First-principles data

With r²SCAN, we obtain for hexagonal zirconium zinc gallium carbide Zr4ZnGaC2 (No. 187) a volume of 17.0 Å³ per atom. With GW (G0W0 from r2SCAN), we obtain for monoclinic Sr3SeTeS (No. 12) a computed band gap of 3.28 eV. Calculations on a substitutional Ca impurity at the La site (next to 4 Fe and 10 Sn) in monoclinic intermetallic La3Fe2Sn7 (No. 10) (1 out of 6) with WC yield a density of states within about 0.4 eV of the Fermi level of 0.716 states/eV per atom, a spin polarisation near the Fermi level of -23.92 %, a net spin moment of the cell of 5.487 μB and a largest spin moment on one atom of 1.526 μB. With BEEF-vdW, we obtain for a neutral Ge-on-Co antisite defect in orthorhombic lanthanum cobalt germanide La5Co2Ge (No. 69) (32 atoms/cell) a density of states within about 0.4 eV of the Fermi level of 0.988 states/eV per atom. Calculations on the (11-20) surface plane of rhombohedral intermetallic Sr2IrZn (No. 160) (10.8 Å slab) with r²SCAN yield a density of states within about 0.2 eV of the Fermi level of 0.621 states/eV per atom. Calculations on the (100) surface plane of tetragonal erbium osmium silicide ErOs2Si2 (No. 139) (4.1 Å slab) with GGA-PBEsol yield a magnetic moment of 0.58 μB per atom. Calculations on Cr substituting for Al in Ti4AlN3 (P63/mmc) (25% Cr) with r²SCAN (remark: doubtful: the moment doesn't fit the electron count, so bands are partly filled on this k-mesh) yield a net spin moment of the cell of 3.291 μB and a largest spin moment on one atom of 3.204 μB. Calculations on a substitutional As impurity at the P site in CrVO4-type aluminum phosphate (1 out of 8) with r²SCAN yield a lattice constant a of 5.137 Å, a lattice constant b of 7.600 Å, a lattice constant c of 5.999 Å, a mean distance from the doped site to its 4 nearest neighbours of 1.674 Å and a change in volume per atom of 1.038 %. Calculations on tetragonal silver indium antimonide Ag6InSb (No. 139) with optB86b-vdW (remark: doubtful: it includes the strain energy of another functional's geometry) yield a formation energy of 0.03 eV per atom. With GGA-PBEsol, we obtain for a substitutional B impurity at the O site in tetragonal nickel oxide Ni3O4 (No. 141) (1 out of 16) (remark: doubtful) a density of states within about 0.4 eV of the Fermi level of 0.542 states/eV per atom, a spin polarisation near the Fermi level of 59.02 %, a net spin moment of the cell of 2.998 μB and a largest spin moment on one atom of 1.211 μB. With HISS+SOC, we obtain for the (100) surface plane of orthorhombic yttrium palladium arsenide YPdAs (No. 62) (13.9 Å slab) (remark: doubtful: it includes the strain energy of another functional's geometry) a surface energy of 1.49 J/m². With HSE, we obtain for a substitutional I impurity at the Cl site in a sheet of SbSeCl (1 out of 12) (remark: doubtful: it includes the strain energy of another functional's geometry) a substitution energy of 0.47 eV. With HSE, we obtain for TaNb3Sn2O12 (P1) a density of 6.319 g/cm³, a mean distance to the nearest neighbour of 1.907 Å, a lattice constant a of 4.871 Å, a lattice constant b of 5.583 Å, a lattice constant c of 8.931 Å and a mean distance from Ta to its 6 nearest neighbours of 1.999 Å. Calculations on a substitutional B impurity at the C site (next to 3 Nb and 3 Ta) in rhombohedral vanadium niobium tantalum carbide VNb2TaC4 (No. 166) (1 out of 16) with r²SCAN yield a lattice constant a of 3.127 Å, a lattice constant c of 30.39 Å, a mean distance from the doped site to its 6 nearest neighbours of 2.243 Å and a change in volume per atom of 0.592 %. With r²SCAN, we obtain for a substitutional Mo impurity at the Ta site in rhombohedral sodium bismuth tantalum oxide NaBi2TaO6 (No. 146) (1 out of 4) a substitution energy of 3.84 eV. With AM05, we obtain for the (001) surface plane of orthorhombic intermetallic CaMgIn (No. 62) (4.4 Å slab) a density of states within about 0.2 eV of the Fermi level of 1.149 states/eV per atom. Calculations on a substitutional Sb impurity at the Te site in orthorhombic InTeS (No. 63) (1 out of 12) with HSE yield a density of states within about 0.4 eV of the Fermi level of 0.126 states/eV per atom. Calculations on a neutral Se-on-Hg antisite defect in triclinic HgGaAlS3Se (No. 1) (35 atoms/cell) with HSE yield a computed widest gap near the Fermi level of 2.259 eV and a computed gap between filled and empty levels of 2.259 eV. Calculations on a neutral Ru vacancy (next to 6 Ru, 7 Si and 1 Ti) in TiRu6Si5 (C2/m) (36-atom cell, from the pure elements) with r2SCAN+SOC (remark: doubtful: it includes the strain energy of another functional's geometry) yield a formation energy of 2.08 eV. Calculations on the (100) surface plane of monoclinic titanium nickel phosphide Ti2NiP (No. 11) (9.1 Å slab) with GGA-PBEsol yield a density of states within about 0.2 eV of the Fermi level of 1.125 states/eV per atom. With HISS, we obtain for the (100) surface plane of monoclinic Zn2Ge3O8 (No. 12) (9.6 Å slab) a computed smallest direct gap of 5.626 eV. With PET-OMat-S (machine-learned potential), we obtain for a neutral Sb vacancy in La10In3Sb3 (P-62m) (32-atom cell, from the pure elements) a formation energy of 3.50 eV. Calculations on the (11-20) surface plane of trigonal barium indium germanide BaInGe (No. 156) (11.4 Å slab) with r²SCAN yield a work function of 3.48 eV. Calculations on the (100) surface plane of orthorhombic niobium copper silicide Nb2CuSi2 (No. 71) (7.3 Å slab) with r²SCAN yield a mean distance to the nearest neighbour of 2.437 Å, a distance between the film's outermost nuclei of 5.715 Å and a shortest distance between two atoms of 2.282 Å.